Simulation summary

When Cd3SiO5 (P4/nmm) is calculated with HSE06, the calculated least direct gap is 2.54 eV and the calculated band gap with spin-orbit coupling is 2.54 eV.
When PtSnTe (platinum tin telluride) (P213, #198) is calculated with r2SCAN, the calculated least direct gap is 0.44 eV.
We ran r2SCANh on pyrophanite (MnO3Ti) and found that its calculated least direct gap is 3.16 eV, its density is 4.66 g/cm³ and its energy above competing phases is -33 meV/atom. Measurements on it find a density of 4.603 g/cm³ (pyrophanite (ilmenite type), from unit cell).
We ran HSE06 on Lu2CdO4 (lutetium cadmium oxide) (Fd-3m, #227) and found that its calculated least direct gap is 3.82 eV.
When GeMnO4Zn (Pnma, #62) is calculated with HSE06, the calculated least direct gap is 2.87 eV, the density is 5.18 g/cm³ and the energy above competing phases is 30 meV/atom.
When TlSnS3 (P-1) is calculated with HSE06, the calculated least direct gap is 2.30 eV and the calculated band gap with spin-orbit coupling is 1.98 eV.
We ran HSE06 on ZrSnO3 (zirconium tin oxide) (R-3, #148) and found that its calculated least direct gap is 4.05 eV.
We ran HSE06 on La2AlCrO6 (lanthanum aluminum chromium oxide) (P21/c, #14) and found that its calculated least direct gap is 4.71 eV.
We ran HSE06 on Zn2SnS4 (zinc tin sulfide) (I-42m, #121) and found that its calculated least direct gap is 2.82 eV and its calculated band gap with spin-orbit coupling is 2.81 eV.
When Zn12ThSi5O24 (P1) is calculated with r2SCANh, the calculated least direct gap is 3.65 eV, the calculated band gap with spin-orbit coupling is 3.42 eV, the density is 4.77 g/cm³ and the energy above competing phases is 87 meV/atom.
When ZrTeS (P3m1) is calculated with HSE06, the calculated least direct gap is 0.85 eV and the calculated band gap with spin-orbit coupling is 0.00 eV.
When chalcopyrite As2GeMg is calculated with HSE06, the calculated least direct gap is 1.57 eV.